{"compound": "low-density a-InGaZnO4 (ρ = 4.75 g/cm³)", "system": "O atom (bonded to 2 In and 1 Zn; 3.53 Å from the defect) at interstitial H (charge -1; as a hydroxyl; nearest metals Ga at 2.5 Å, Zn at 2.5 Å, Ga at 2.9 Å, Zn at 2.9 Å and Zn at 3.2 Å)", "method": "DFT (r2SCAN)", "remark": "such values missed their lab check; a learned potential made the glass; metals trap two of the electrons, and in HSE06 such forms are almost never as stable as charge +1; includes a lasting rearrangement of the glass", "quadrupole coupling C_Q of ¹⁷O [MHz]": 5.28, "field-gradient asymmetry η": 0.16}